First-principles data

Compound & Symmetry & System & Method & Remark & Result \\
\hline
HCOOH adsorbed on F-terminated Si(100)-(2×1) with one F per dimer atom & - & coverage 0.85 per nm², intact & RPBE-D3//r²SCAN+rVV10 & not checked against measurements; at best metastable, as a reacted form is lower in r2SCAN+rVV10 & binding energy to the surface (negative if bound) -0.51 eV \\
C replacing Si at the CoSi$_{2}$(111)/Ta(110) coincidence interface (Si-terminated CoSi$_{2}$, bcc Ta) & - & one solute atom per 1.22 nm², matched at 5:8 surface cells, rotated by 24.7°, Ta strained by 0.5% and -1.5% & DFT-PBEsol & the same calculation in r2SCAN missed its lab check; an idealized interface, with no sites tried inside the Ta; the conductor would break within itself first & solute-induced change in the work of separation per solute atom in the Rice-Wang model, solute on the CoSi$_{2}$ side after fracture (negative = embrittling) 1.05 eV \\
amorphous In-Ga-O with In:Ga = 1:5 & - & O atom (bonded to 3 Ga; 2.46 Å from the defect) at interstitial H (charge -1; as H on metal; nearest metals Ga at 1.6 Å, Ga at 1.7 Å, Ga at 2.7 Å, Ga at 3.1 Å and Ga at 3.1 Å) & DFT (r2SCAN) & such values missed their lab check; a learned potential made the glass; usually not the lowest form at this charge & ¹⁷O quadrupole coupling C_Q (eQV_zz/h) 4.84 MHz; electric field gradient asymmetry parameter 0.12 \\
TiC & Fm-3m & interstitial He, most stable site, He takes a site of C and pushes that atom out, He next to 6 Ti and 4 C, host C displaced off the lattice sites, He taken from He gas & DFT (r2SCAN) & not checked against measurements & solution energy without ZPE correction 4.91 eV; E$_{sol}$ (with ZPE) 4.99 eV \\
monoclinic ZrO$_{2}$ (P21/c) alloyed with Sr and Nb at 3.12% and 6.25% of the metal sites, respectively & - & stress-free, one quasi-random Zr29Nb2SrO64 cell & DFT-PBEsol & not checked against measurements & shortest cell edge in the pseudocubic setting 5.132 Å; intermediate edge length of the pseudocubic cell 5.218 Å; longest pseudocubic axis 5.294 Å \\
Be_Ti substitutional defect in amorphous Ti$_{42}$C$_{17}$N$_{41}$ & - & mean over sites & RPBE on r²SCAN geometries & not checked against measurements; a learned potential made the glass; some hops differ from the host atom's; sites were chosen for an easy hop of the host's atom & binding energy to a neighboring Ti vacancy (positive = attractive) 0.19 eV \\
2×2 Al-adatom reconstruction of clean AlN(0001) & - & neutral Sb atom on N's site, 1.00 nm² cell & r²SCAN+rVV10 & includes a rearrangement of the surface & Hirshfeld charge of the Sb atom (in the second atomic layer) -0.11 e; Hirshfeld charge of the Sb atom (in the fourth atomic layer) -0.07 e \\
B1 magnesium oxide & - & Mn atom occupying a Mg lattice site (Mn$_\text{Mg}$), charge +2, spin 3/2, about Oh symmetry, nucleus: Mn with 6 O at 1.93 Å, part of the defect and with the most spin & PBEsol on HSE06 geometries & not checked against measurements & manganese-55 quadrupolar coupling constant 0.00 MHz \\
a-In–Ga–Zn–O with cation ratio In:Ga:Zn = 2:1:3 & - & O atom (bonded to 1 In, 1 Ga and 2 Zn at 1.91 to 2.21 Å), defect-free, quenched sample 3 & HSE06 on r²SCAN geometries & such values missed their lab check; a learned potential made the glass & ¹⁷O quadrupole coupling C_Q (eQV_zz/h) 5.30 MHz \\
polar orthorhombic HfO$_{2}$ whose cation sites are 12.5% La and 6.25% Si, with 3.12% of the O sites vacant to compensate & - & stress-free, one quasi-random Hf26La4Si2O62 cell & DFT-PBEsol & - & direction-averaged clamped-strain static permittivity 24.8; ε$_{a}$ at fixed strain (static, long axis) 23.0; clamped static relative permittivity along b 26.7; κ along the polar axis c (static, fixed strain) 24.8 \\
α-gallium nitride & - & pair made of a B atom occupying a Ga lattice site and a S atom occupying a N lattice site (B$_\text{Ga}$–S$_\text{N}$), in its lowest form at each charge & DFT (r2SCAN) & not checked against measurements & lowest eigenvalue of the elastic dipole tensor in charge state +1, with the Fermi level at the VBM (positive for lattice expansion) -3.4 eV; second-largest principal value of the elastic dipole tensor P$_{ij}$ at q = +1 with the Fermi level at the valence band edge (positive sign for expansion) -1.3 eV; largest principal elastic dipole component, q = +1, Fermi level referenced to and set at the VBM (positive sign for lattice dilation) 5.8 eV \\
aqueous conversion of [Co(SO4)(OH)(H2O)4] (octahedral, singlet, ligand bound by 1 sulfuryl O) to [Co(SO4)(OH)(H2O)3] (octahedral, singlet, ligand bound by 2 sulfuryl O) & - & balanced by liquid water; ligand, in any protonation state: sulfate & r²SCAN-D4/SMD//B3LYP-D4 with no outer waters & not checked against measurements & standard Gibbs energy change (ΔG°, 25 °C) 9.2 kJ mol⁻¹ \\